Calculated properties

According to r2SCAN-D4/SMD//B3LYP-D4, the aqueous reaction of HF with Si(NHSiH3)2(NH2)–NHSiH3 (a molecular model of silicon nitride) to cleave the Si–N linkage (extra explicit waters: 3, etchant: 1 M, mechanism: associative) (remark: this method missed its lab check; probably overstates the barrier, as another protonated group would leave first; ωB97M-V's Si-N barriers are far below those from measured etch rates) has a log₁₀(k_TST/s⁻¹) per bond (25 °C, [etchant] = 1 M) of 1.6.
At the r2SCAN-D4/SMD//B3LYP-D4 level, the aqueous cleavage of the Ti-N bond of Ti(OOH)(OH)2-NHTi(OH)3 (a cluster model of titanium nitride in peroxide) by OH⁻ (with 3 extra water molecules treated explicitly, 1 mol L⁻¹ etchant, via hydrolysis) (remark: this method missed its lab check; the change with temperature is unreliable; the metal has fewer neighbors than in many solids, so may react far more easily than its film; the metal may hold too few waters; ωB97M-V's barriers on metals are below measured ones; forms with a further bridge, which can be much lower, were left out) shows a log₁₀(k_TST/s⁻¹) per bond (80 °C, [etchant] = 1 M) of 10.9.
According to r2SCAN-D4/SMD//B3LYP-D4, the oxidation of the Ge–Ge bond in the germanium cluster model Ge(OH)F2–GeH3 by HO2⁻ in aqueous solution (reactants plus 3 explicit H2O, etchant conc. 1 M, multistep oxidative route) (remark: this method missed its lab check; the change with temperature is unreliable; B3LYP-D4 and ωB97M-V disagree, so the saddle may be misplaced; ωB97M-V's barriers for Ge and SiGe are far above those from measured etch rates) has a log₁₀(k_TST/s⁻¹) per bond (80 °C, [etchant] = 1 M) of 2.6.
According to DLPNO-CCSD(T)/CBS//B3LYP-D4 plus ωB97M-V/SMD solvation, the wet-etch step in which aqueous HF2⁻ breaks the Si-Ge bond of the SiGe cluster model SiH2(GeH3)-GeH3 (1 further explicit water, etchant at 1 mol/L, associative path) (remark: this method missed its lab check; the change with temperature is unreliable; a lower path may exist; with so few waters the barrier may be far off; ωB97M-V's barriers for Ge and SiGe are far above those from measured etch rates) has a log₁₀(k_TST/s⁻¹) per bond (80 °C, [etchant] = 1 M) of -4.1.
According to ωB97M-V/C-PCM//B3LYP-D4, the reaction of Si(OH)3–OSi(OH)2F (model compound for SiO2) with HF and the H3O⁺ ion that cleaves the Si–O linkage in water (3 additional explicit water molecules, 1 M preassociated etchant, associative pathway) (remark: this method missed its lab check; the change with temperature is unreliable; a lower path may exist) has a log10 of the pseudo-first-order Eyring rate constant per bond in s⁻¹ at 80 °C and 1 mol/L preassociated etchant of 1.3.
According to r2SCAN-D4/SMD//B3LYP-D4, the aqueous reaction of H3PO4 with Ti(OH)3-NH2 (a model cluster for the oxidised surface of titanium nitride) that breaks the Ti–N bond (explicit solvation by 3 further H2O, 1 mol dm⁻³ etchant, mechanism in which the metal first coordinates the new ligand) (remark: this method missed its lab check; the change with temperature is unreliable; the metal has fewer neighbors than in many solids, so may react far more easily than its film; the metal may hold too few waters; ωB97M-V's barriers on metals are below measured ones) has a log₁₀(k_TST/s⁻¹) per bond (80 °C, [etchant] = 1 M) of 6.2 and a log₁₀(k_TST/s⁻¹) per bond (160 °C, [etchant] = 1 M) of 7.6.
At the LC-ωPBE-D3(BJ)/SMD//B3LYP-D4 level, the reaction of NH3 with MoO2(OH)–OMoO2OH (model compound for MoO3) that cleaves the Mo–O linkage in aqueous solution (explicit solvation by 3 further H2O, 1 mol dm⁻³ etchant, mechanism in which the metal first coordinates the new ligand) (remark: this method missed its lab check; the change with temperature is unreliable; B3LYP-D4 and ωB97M-V disagree, so the saddle may be misplaced; the metal has fewer neighbors than in many solids, so may react far more easily than its film; the metal may hold too few waters; ωB97M-V's barriers on metals are below measured ones; forms with a further bridge, which can be much lower, were left out) shows a log₁₀(k_TST/s⁻¹) per bond (80 °C, [etchant] = 1 M) of 3.0.
According to LC-ωPBE-D3(BJ)/SMD//B3LYP-D4, the aqueous cleavage of the Ti-O bond of Ti(OH)2F-OTi(OH)3 (a cluster model of TiO2) by HF2⁻ (3 further explicit waters, etchant at 1 mol/L, a path on which the metal first binds the new group) (remark: this method missed its lab check; the metal has fewer neighbors than in many solids, so may react far more easily than its film; the metal may hold too few waters; ωB97M-V's barriers on metals are below measured ones; forms with a further bridge, which can be much lower, were left out) has a log₁₀(k_TST/s⁻¹) per bond (25 °C, [etchant] = 1 M) of 4.0.
At the DLPNO-CCSD(T)/CBS//B3LYP-D4 plus ωB97M-V/SMD solvation level, the breaking of the silicon-silicon bond in SiH(SiH3)2-SiH3 (a molecular model of silicon) by the HF2⁻ ion in water (no further explicit solvent waters, etchant at 1 M, direct pathway, no adduct) (remark: this method missed its lab check; the change with temperature is unreliable; B3LYP-D4 and ωB97M-V disagree, so the saddle may be misplaced; a lower path may exist; with so few waters the barrier may be far off) shows a log₁₀(k_TST/s⁻¹) per bond (80 °C, [etchant] = 1 M) of -1.7.
According to PBE0-D3(BJ)/SMD//B3LYP-D4, the aqueous cleavage of the Si-O bond of Si(OH)3-OH by H3PO4 with H3O⁺ (3 further explicit waters, etchant at 1 mol/L, its parts already together, associative path) (remark: this method missed its lab check; the change with temperature is unreliable) has a log10 of the pseudo-first-order Eyring rate constant per bond in s⁻¹ at 80 °C and 1 mol/L preassociated etchant of 2.9 and a log10 of the pseudo-first-order Eyring rate constant per bond in s⁻¹ at 160 °C and 1 mol/L preassociated etchant of 2.7.
At the LC-ωPBE-D3(BJ)/SMD//B3LYP-D4 level, Si–C bond breaking by HF molecules in aqueous solution for SiF3–CH2Cl, a cluster model of an unexposed or plasma-treated low-k dielectric film (extra explicit waters: 3, etchant: 1 M, mechanism: associative) (remark: this method missed its lab check; the change with temperature is unreliable) shows a log₁₀(k_TST/s⁻¹) per bond (80 °C, [etchant] = 1 M) of -8.5.
According to LC-ωPBE-D3(BJ)/SMD//B3LYP-D4, the aqueous cleavage of the Si-O bond of Si-OH at a bridgehead of the cage Si(OSiH2O)3SiH (a cluster model of SiO2) by acid hydrolysis with H3O⁺ (extra explicit waters: 3, etchant: 1 M, mechanism: associative) (remark: this method missed its lab check; the change with temperature is unreliable; probably too high, as the hydronium must stay beside the bond) has a log₁₀(k_TST/s⁻¹) per bond (80 °C, [etchant] = 1 M) of -1.3 and a log₁₀(k_TST/s⁻¹) per bond (160 °C, [etchant] = 1 M) of -0.6.
According to r2SCAN-D4/SMD//B3LYP-D4, the aqueous cleavage of the Si-O bond of Si(OH)2F-OSiH3 (a cluster model of SiO2) by HF2⁻ (1 further explicit water, etchant at 1 mol/L, associative path) (remark: this method missed its lab check; the change with temperature is unreliable; with so few waters the barrier may be far off) has a log₁₀(k_TST/s⁻¹) per bond (80 °C, [etchant] = 1 M) of 7.6.
According to DLPNO-CCSD(T)/CBS//B3LYP-D4 plus ωB97M-V/SMD solvation, the aqueous cleavage of the Si-O bond of Si(OSiH3)(OH)2-OSiH3 (a cluster model of SiO2) by water (no further explicit waters, etchant at 1 mol/L, associative path) (remark: this method missed its lab check; the change with temperature is unreliable) has a log10 of the Eyring rate constant per bond (s⁻¹) in pure water at 80 °C of -10.7 and a log10 of the Eyring rate constant per bond (s⁻¹) in pure water at 160 °C of -7.4.
According to LC-ωPBE-D3(BJ)/SMD//B3LYP-D4, aqueous HF2⁻ cleavage of the Si-Sb bond of the SiF3-SbH2 cluster, a model of antimony-doped silicon (extra explicit waters: 3, etchant: 1 M, mechanism: associative) (remark: this method missed its lab check; the change with temperature is unreliable) has a log₁₀(k_TST/s⁻¹) per bond (80 °C, [etchant] = 1 M) of 6.7.
At the LC-ωPBE-D3(BJ)/SMD//B3LYP-D4 level, the aqueous cleavage of the Si-O bond of Si(SiH3)3-OH (a cluster model of silicon) by acid hydrolysis with H3O⁺ (extra explicit waters: 3, etchant: 1 M, mechanism: associative) (remark: this method missed its lab check; the change with temperature is unreliable; rough, as its top isn't a saddle; probably too high, as the hydronium must stay beside the bond) shows a log₁₀(k_TST/s⁻¹) per bond (80 °C, [etchant] = 1 M) of 0.3 and a log₁₀(k_TST/s⁻¹) per bond (160 °C, [etchant] = 1 M) of 0.8.
At the LC-ωPBE-D3(BJ)/SMD//B3LYP-D4 level, Si–Si bond cleavage by water in the Si cluster model SiH2(SiH3)-SiH3 in the aqueous phase (pure water, 4 explicit water molecules added, direct reaction, no adduct formed) (remark: this method missed its lab check; the change with temperature is unreliable) shows a log10 of the Eyring rate constant per bond (s⁻¹) in pure water at 80 °C of -8.6 and a log10 of the Eyring rate constant per bond (s⁻¹) in pure water at 160 °C of -6.2.
At the ωB97M-V/C-PCM//B3LYP-D4 level, the aqueous cleavage of the In-N bond of InF2(H2O)-NHIn(OH)2(H2O) (a cluster model of InN) by H2O2 (keeping its O-O bond) (3 further explicit waters, etchant at 1 mol/L, a path on which the metal first binds the new group) (remark: this method missed its lab check; the change with temperature is unreliable; the metal has fewer neighbors than in many solids, so may react far more easily than its film; the metal may hold too few waters; ωB97M-V's barriers on metals are below measured ones; forms with a further bridge, which can be much lower, were left out) shows a log₁₀(k_TST/s⁻¹) per bond (80 °C, [etchant] = 1 M) of 2.3.
At the PBE0-D3(BJ)/SMD//B3LYP-D4 level, the aqueous-phase oxidation of SiHF-Si at its Si-Si bond (edge site, H-passivated Si10 cluster, (100) model) by H2O2 with HF (1 mol dm⁻³ preassociated etchant, 3 further water molecules treated explicitly, oxidation in more than one elementary step) (remark: this method missed its lab check; the change with temperature is unreliable) shows a log10 of the pseudo-first-order Eyring rate constant per bond in s⁻¹ at 80 °C and 1 mol/L preassociated etchant of 2.7.
At the r2SCAN-D4/SMD//B3LYP-D4 level, Si–Ge bond scission in aqueous SiH3-GeH3, a molecular model of SiGe, by H2O with the aid of NH3 (direct mechanism with no adduct intermediate, 3 additional explicit waters, etchant concentration 1 mol/L) (remark: this method missed its lab check; the change with temperature is unreliable; ωB97M-V's barriers for Ge and SiGe are far above those from measured etch rates) shows a log₁₀(k_TST/s⁻¹) per bond (80 °C, [etchant] = 1 M) of 2.2.
According to r2SCAN-D4/SMD//B3LYP-D4, aqueous-phase silicon–nitrogen bond scission by two HF in silicon nitride modeled as the Si(NH2)(OH)2-NH2 cluster (3 additional explicit water molecules, 1 M preassociated etchant, associative pathway) (remark: this method missed its lab check; the change with temperature is unreliable; ωB97M-V's Si-N barriers are far below those from measured etch rates) has a log10 of the pseudo-first-order Eyring rate constant per bond in s⁻¹ at 80 °C and 1 mol/L preassociated etchant of 6.8.
According to r2SCAN-D4/SMD//B3LYP-D4, Ge-Ge bond cleavage by F⁻ in the germanium cluster model Ge(GeH3)(OH)2-GeH3 in water (extra explicit waters: 4, etchant: 1 M, mechanism: associative) (remark: this method missed its lab check; the change with temperature is unreliable; ωB97M-V's barriers for Ge and SiGe are far above those from measured etch rates) has a log₁₀(k_TST/s⁻¹) per bond (80 °C, [etchant] = 1 M) of -3.3.
According to r2SCAN-D4/SMD//B3LYP-D4, Ge-Ge bond cleavage by HF in the germanium cluster model Ge(GeH3)(OH)2-GeH3 in water (1 further explicit water, etchant at 1 mol/L, direct path with no adduct) (remark: this method missed its lab check; the change with temperature is unreliable; ωB97M-V's barriers for Ge and SiGe are far above those from measured etch rates) has a log₁₀(k_TST/s⁻¹) per bond (80 °C, [etchant] = 1 M) of -13.1.
According to ωB97M-V/C-PCM//B3LYP-D4, the aqueous-phase oxidation of SiH2(GeH3)-GeH3 (a model cluster for SiGe) with H2O2 at the Si-Ge bond (one-step oxidation at an etchant concentration of 1 mol/L, without further explicit waters) (remark: this method missed its lab check; the change with temperature is unreliable; ωB97M-V's barriers for Ge and SiGe are far above those from measured etch rates) has a log₁₀(k_TST/s⁻¹) per bond (80 °C, [etchant] = 1 M) of -13.9.
At the PBE0-D3(BJ)/SMD//B3LYP-D4 level, the aqueous cleavage of the Si-H bond of Si-H on the dimer of a nine-atom cage cut from Si(100) and capped with H (a cluster model of silicon) by HF2⁻ with NH4⁺ (3 additional explicit water molecules, 1 M preassociated etchant, associative pathway) (remark: this method missed its lab check; the change with temperature is unreliable) shows a log10 of the pseudo-first-order Eyring rate constant per bond in s⁻¹ at 80 °C and 1 mol/L preassociated etchant of -5.2.
At the r2SCAN-D4/SMD//B3LYP-D4 level, Si–P bond cleavage of the Si(OH)3–PH2 cluster (P-doped Si model) by HF2⁻ in water (extra explicit waters: 3, etchant: 1 M, mechanism: associative) (remark: this method missed its lab check; the change with temperature is unreliable) shows a log₁₀(k_TST/s⁻¹) per bond (80 °C, [etchant] = 1 M) of 4.4.
At the ωB97M-V/C-PCM//B3LYP-D4 level, the cleavage of the Si-H bond of Si(CH3)3-H (a cluster model of hydrogen-rich SiC or SiCO) by HF2⁻ in aqueous solution (direct mechanism with no adduct intermediate, 3 additional explicit waters, etchant concentration 1 mol/L) (remark: this method missed its lab check; the change with temperature is unreliable) shows a log₁₀(k_TST/s⁻¹) per bond (80 °C, [etchant] = 1 M) of -3.5.
At the ωB97M-V/C-PCM//B3LYP-D4 level, the aqueous cleavage of the Zr-O bond of Zr(OH)F2-OZr(OH)3 (a cluster model of ZrO2) by F⁻ (3 further explicit waters, etchant at 1 mol/L, a path on which the metal first binds the new group) (remark: this method missed its lab check; the change with temperature is unreliable; the metal has fewer neighbors than in many solids, so may react far more easily than its film; the metal may hold too few waters; ωB97M-V's barriers on metals are below measured ones; forms with a further bridge, which can be much lower, were left out) shows a log₁₀(k_TST/s⁻¹) per bond (80 °C, [etchant] = 1 M) of 0.9.
At the PBE0-D3(BJ)/SMD//B3LYP-D4 level, the reaction of SiF3–NHCH3 (model compound for SiCN) with HF and the H3O⁺ ion that cleaves the Si–N linkage in water (3 additional explicit water molecules, 1 M preassociated etchant, associative pathway) (remark: this method missed its lab check; the change with temperature is unreliable; ωB97M-V's Si-N barriers are far below those from measured etch rates) shows a log10 of the pseudo-first-order Eyring rate constant per bond in s⁻¹ at 80 °C and 1 mol/L preassociated etchant of 1.6.